Computed values

According to r2SCAN ΔSCF on r2SCAN+rVV10 geometries, a Cl atom (in Cl2OV; bonded to V, and to Hf of the surface) of the adsorbed product of the step O-H* + VOCl3 → O-VOCl2* + HCl on hydroxylated monoclinic HfO2(-111), with 2.3 terminal OH and 2.3 bridging OH per nm² (coverage 0.76 per nm²) (remark: its lab check passed, but had no case like this; the product may have lower forms) has a core-level Cl 2p3/2 binding energy (from the vacuum level of the adsorbate-free surface, calibrated to one measured line) of 203.82 eV.
At the DFT (PBEsol) level, VN (Fm-3m) (in tension along [110], other stresses relaxed) (remark: in r2SCAN the structure is unstable, or nearly so, even before it's strained) shows a true tensile stress (at 45% tensile strain) of 58.1 GPa and a true tensile stress (at 47.5% tensile strain) of 57.3 GPa.
At the r2SCAN ΔSCF on r2SCAN+rVV10 geometries level, an O atom (in C4H13N2OZr; bonded to H and Zr; accepting an H bond from O) of the adsorbed product of the step O-Zr(NMe2)3* + H2O → O-Zr(NMe2)2(OH)* + HNMe2 (earlier: Zr(NMe2)4 binds at O-H and loses NMe2 as HNMe2) on amorphous InGaZnO4 bearing 6.9 OH groups per square nanometer (coverage 0.86 per nm²) (remark: not checked against measurements; one small patch, and a learned potential made the glass; the surface is metastable, as it has a lower form; the product may have lower forms) shows a core-level O 1s binding-energy shift (relative to O bonded to 2 H in gaseous H2O) of -3.88 eV, an initial-state part of the O 1s shift (relative to O bonded to 2 H in gaseous H2O) of -0.62 eV and a final-state (screening) part of the O 1s shift (relative to O bonded to 2 H in gaseous H2O) of -3.26 eV.
At the PBEsol (partly with r2SCAN force constants) + T-matrix level, interstitial K in diamond cubic Si (Fd-3m) (charge +1) (remark: not checked against measurements) shows a lowest resonant phonon-scattering frequency (sharp or broad, from the scattering phase shifts) of 4.3 THz.
According to r2SCAN+rVV10//rev-vdW-DF2, the reaction H2* + F* → HF* + H* on Al-terminated D023-ZrAl3(110) (remark: the same calculation in rev-vdW-DF2 missed its lab check; no saddle was found on the path) has an energy of the proposed path's top above the separately adsorbed reactants of 1.57 eV.
According to HSE06 + one-dimensional multiphonon theory, a pair made of a P-on-Si substitution and the O interstitial in β-silicon nitride (net spin 0 μB at charge +1 and 1 μB at charge 0, in a metastable form at charge 0) (remark: the pair isn't bound at some charges; the carrier changes its orbital on the way; from an extrapolated curve; near or past the s-wave limit, so it only shows fast capture; such values missed their lab check badly, and real capture can be far faster) has a direct multiphonon capture cross-section at 300 K (electron capture at charge +1) of 6.5e-13 cm², a direct multiphonon capture cross-section at 150 K (electron capture at charge +1) of 1.3e-12 cm², a direct multiphonon capture cross-section at 450 K (electron capture at charge +1) of 4.2e-13 cm², a direct multiphonon capture coefficient at 300 K (electron capture at charge +1) of 8.9e-06 cm³/s and an activation energy of the capture cross-section near 300 K (electron capture at charge +1) of -0.03 eV.
At the r2SCAN meta-GGA level, an O atom (bonded to 4 In; 2.64 Å from the defect) at an O vacancy (charge 0; the missing O was bonded to 3 In and 1 Zn; nearest metals In at 2.0 Å, In at 2.1 Å, Zn at 2.5 Å, In at 2.7 Å and Zn at 2.9 Å) in In-Ga-Zn oxide (amorphous, 3:1:1 metal atomic ratio) (remark: such values missed their lab check; a learned potential made the glass; it may ionize in a larger cell; the sign means little, as η is near 1) shows a quadrupole coupling C_Q of ¹⁷O of 2.76 MHz and a field-gradient asymmetry η of 0.92.
According to HSE06 on r2SCAN geometries, an O atom (bonded to 2 In, 1 Ga and 1 Zn at 1.88 to 2.57 Å) in In-Ga-Zn oxide (amorphous, 5:1:3 metal atomic ratio) (defect-free, quenched sample 5) (remark: such values missed their lab check; a learned potential made the glass) has a quadrupole coupling C_Q of ¹⁷O of 3.93 MHz.
At the rev-vdW-DF2 level, scission of surface-bound RhCl(CO)2 into surface-bound RhCl(CO) and CO on Rh(211) predosed with Si to 3.7 atoms/nm² (1.07 nm² cell) shows a Rh-O distance in the transition state (breaking bond) of 3.01 Å, a magnitude of the transition state's imaginary frequency (rigid slab) of 33 cm-1, a net Bader charge on the adsorbate in the transition state of -1.16 e and a zero-point correction to the forward barrier of 0.00 eV.
According to HSE06 ΔSCF on r2SCAN+rVV10 geometries, a C atom (in C3H6O2; bonded to 3 H and C) of reacted EtCOOH (turned into C4H9O2 (with CH3 from the slab, on Si)) on a-SiO2 carrying 2.1 trimethylsilyloxy groups and 2.1 OH per square nanometre (coverage 0.69 per nm²) (remark: its lab check passed, but had no case like this; one small patch, and a learned potential made the glass; the surface is metastable, as it has a lower form; other products may be lower) has a core-level C 1s binding energy (from the vacuum level of the adsorbate-free surface, calibrated to one measured line) of 289.73 eV.
According to PBEsol on r2SCAN geometries, Os migration by the interstitial mechanism in ZrB2 (P6/mmm) (remark: not checked against measurements; may not be converged with the cell's size) has a solution energy at the highest saddle (against bulk Os) of 12.87 eV.
At the HSE06 on r2SCAN geometries level, an O atom (bonded to 2 In and 1 Zn; to 2 In and 2 Zn without the defect; 2.84 Å from the defect) at an O vacancy holding one H (charge -1; as H on metal; the missing O was bonded to 3 Zn; nearest metals Zn at 1.7 Å, Zn at 1.7 Å, Zn at 2.8 Å, Zn at 3.1 Å and In at 3.1 Å) in amorphous ternary oxide containing indium and zinc in a mole ratio of 1 to 2 (remark: such values missed their lab check; a learned potential made the glass; it may ionize in a larger cell; metals trap two of the electrons, and in HSE06 such forms are almost never as stable as charge +1; includes a lasting rearrangement of the glass) shows a quadrupole coupling C_Q of ¹⁷O of 3.82 MHz.
According to r2SCAN-D4/SMD//B3LYP-D4, the reaction in water in which H2O2, acting with HF, oxidizes the Si–Ge bond of SiH(GeH3)2-GeH3 (a molecular model of SiGe) (3 further explicit waters, etchant at 1 mol/L, its parts already together, multistep oxidation) (remark: this method missed its lab check) has a Gibbs energy of the reactant complex relative to the separated reactants (25 °C) of 26.0 kJ/mol, a Gibbs energy of the first transition state relative to the separated reactants (Si-O forms and 2 H transfers, 25 °C) of 110.6 kJ/mol, a Gibbs energy of the intermediate relative to the separated reactants (adduct, 25 °C) of 110.2 kJ/mol, a Gibbs energy of the second transition state relative to the separated reactants (Ge-O forms, Si-Ge breaks, O-O breaks and 2 H transfers, 25 °C) of 91.4 kJ/mol and a Gibbs energy of the product complex relative to the separated reactants (25 °C) of -386.5 kJ/mol.
According to r2SCAN meta-GGA, Mn transport along the Σ5 (001) twist grain boundary in fcc Cu (remark: this method missed its lab check; may depend on the cell's width) has a migration barrier of the pair of substitutional Mn and a vacancy on Cu sites (along [-130]) of 0.49 eV, a migration barrier of the Mn interstitial or interstitialcy (along [310]) of 0.71 eV and a migration barrier of the Mn interstitial or interstitialcy (along [-130]) of 0.72 eV.
According to r2SCAN-D4/SMD//B3LYP-D4, the oxalic-acid wet-etch step cleaving the W-O bond of WO2(OH)-OWO2OH, a cluster representing WO3, in water (3 further explicit waters, etchant at 1 mol/L, a path on which the metal first binds the new group) (remark: this method missed its lab check; the metal has fewer neighbors than in many solids, so may react far more easily than its film; the metal may hold too few waters; ωB97M-V's barriers on metals are below measured ones; forms with a further bridge, which can be much lower, were left out) has a Gibbs energy barrier at 25 °C (largest rise from the reactants or any minimum reached first) of 44.4 kJ/mol and a log10 of the Eyring rate per bond in s⁻¹ (25 °C, 1 mol/L of etchant) of 5.0.
According to DFT (PBEsol), the band of the symmetric C-H stretch of CH3 bonded to Si (one mode per cell) at the reacting site after the step SiH3CH3(g) → SiH2CH3* + H* (at the two atoms of one dimer (bare Ge and bare Ge)) on adsorbate-free Ge(001)-(2x1) (2.6 nm² cell) (remark: not checked against measurements; the product may have lower forms) has an infrared intensity (per cell, field normal to the surface) of 0.0 km/mol.
At the r2SCAN+rVV10 level, a freestanding AlN thin film with (0001) orientation and 6 cation layers derived from the wurtzite structure (P63mc) (2×2 cell, with 1 × (OH⁻ added on the positive face and H⁺ added on the negative face) per 33 Å² cell) (remark: not checked against measurements; unsure, as the film's gap is nearly or fully closed in r2SCAN+rVV10; only metastable; rough) shows an energy of a triplet state above the singlet of 2.7 eV.
According to LAK on r2SCAN geometries, an O atom (bonded to 3 In and 1 Ga; 3.40 Å from the defect) at an O vacancy with one H 3.4 Å away (charge -1; as H on metal; the missing O was bonded to 1 In, 1 Ga and 2 Zn; the metals nearest to the vacant site are In at 1.4 Å, In at 2.1 Å, In at 2.1 Å, Zn at 3.0 Å and Ga at 3.4 Å) in amorphous In-Ga-Zn oxide (In:Ga:Zn = 4:2:3) (remark: such values missed their lab check; a learned potential made the glass; metals trap two of the electrons, and in HSE06 such forms are almost never as stable as charge +1; the sign means little, as η is near 1) has a quadrupole coupling C_Q of ¹⁷O of -1.38 MHz.
According to B3LYP-D4/C-PCM, the first intermediate in the aqueous cleavage of the Si-N bond of Si(NH2)(OH)2-NHSiH3 (a cluster model of silicon nitride) by HF with HCl (3 further explicit waters, etchant at 1 mol/L, its parts already together, associative path; at this point: adduct) has a Si-N distance (bond to the leaving group) of 1.723 Å, a Si-F distance (new bond) of 1.706 Å and an angle between the new bond and the bond to the leaving group of 91 degrees.
At the level of a mean-field microkinetic model on RPBE//rev-vdW-DF2 (worse than guessing on published processes), two-step thermal ALD of IrSi on the Si termination of IrSi(011) (axis convention b < a < c) with the IrH(PF3)4 half-cycle followed by the SiH3CH3 half-cycle (doses: 10 Pa for 2 s then 100 Pa for 10 s, with 5 s purges) (remark: this model missed its lab check; growth from the precursor alone may be false; no growth of IrSi; that may be false, as this functional puts deposition too far uphill; not yet steady) shows a net Ir growth per cycle (100 °C) of 0.00 atoms/nm² and a net Si growth per cycle (100 °C) of 0.010 atoms/nm².
According to PBE0-D3(BJ)/SMD//B3LYP-D4 with no outer waters, the aqueous conversion of [WCl(OH)5]²⁻ (octahedral, triplet) to [WOCl(OH)3]²⁻ (trigonal bipyramidal, singlet) (balanced by liquid water) (remark: not checked against measurements) has a standard Gibbs energy change at 25 °C of 43.7 kJ/mol.
According to LC-ωPBE-D3(BJ)/SMD//B3LYP-D4, HF-induced Nb–N bond rupture in the oxidized niobium nitride surface model NbO(OH)2-NHNbO(OH)2 under aqueous conditions (3 further explicit waters, etchant at 1 mol/L, a path on which the metal first binds the new group) (remark: this method missed its lab check; includes the metal's uptake of water; the metal may hold too few waters; forms with a further bridge, which can be much lower, were left out) has a Gibbs energy of the reactant complex relative to the separated reactants (25 °C) of -70.1 kJ/mol, a Gibbs energy of the first transition state relative to the separated reactants (Nb-F forms, 25 °C) of -58.9 kJ/mol, a Gibbs energy of the first intermediate relative to the separated reactants (with the bond whole and a new group other than water on the metal, 25 °C) of -63.8 kJ/mol, a Gibbs energy of the second intermediate relative to the separated reactants (with the bond whole and a new group other than water on the metal, 25 °C) of -111.0 kJ/mol, a Gibbs energy of the third transition state relative to the separated reactants (Nb-N breaks and H transfer, 25 °C) of -80.2 kJ/mol and a Gibbs energy of the product complex relative to the separated reactants (25 °C) of -157.3 kJ/mol.
According to r2SCAN meta-GGA, an Os-on-Mo substitution in molybdenum mononitride (Pnma, No. 62) (rich limits set by the pure elements or spontaneous vacancies, ignoring other compounds) (remark: not checked against measurements; the perfect host can distort, which makes this less sure) has a solution energy (Mo-rich, Os from bulk Os) of 2.57 eV and a solution energy (N-rich, Os from bulk Os) of 1.54 eV.
According to r2SCAN ΔSCF, a pair made of a Hf-on-Y substitution and an O vacancy in C-type yttrium oxide (charge -1, on the Y site with 6 O at 2.25 to 2.33 Å, atom: Hf with 5 O at 2.07 to 2.39 Å, part of the defect) (remark: such values missed their lab check, which had only other elements; the frozen core may make Hf's shifts 10 to 20% too large) has a core-level Hf 4f binding-energy shift (relative to Hf on Y's site at charge +1) of -1.95 eV, an initial-state part of the Hf 4f shift (relative to Hf on Y's site at charge +1) of -1.20 eV and a final-state (screening) part of the Hf 4f shift (relative to Hf on Y's site at charge +1) of -0.75 eV.